## ScPd2In4 (P4/mmm), (111) surface
DFT-r2SCAN results
remark: perhaps lowered by a distortion
γ_surf: 1.03 J/m^2

## Fe2O(PO4) (C2/c), (112) surface
DFT-r2SCAN results
γ_surf: 1.11 J/m^2

## Lu3BC3 (Cmcm), (201) surface
DFT-r2SCAN results
γ_surf: 1.60 J/m^2

## Li3Pd3Be2 (P-62m), (10-10) surface
DFT-r2SCAN results
γ_surf: 1.04 J/m^2

## Nb36MnSi23 (Pmm2), (201) surface, spin polarisation off
DFT-PBEsol results
γ_surf: 2.55 J/m^2

## Ag2CdSnTe4 (I-4), (101) surface
r2SCAN+rVV10 results
γ_surf: 0.38 J/m^2

## ordered Au2Te0.0625S0.9375 (P-43m), (111) surface
DFT-r2SCAN results
γ_surf: 0.55 J/m^2

## ordered Bi2Te1.5S1.5 (R3m), (11-20) surface
r2SCAN+rVV10 results
γ_surf: 0.56 J/m^2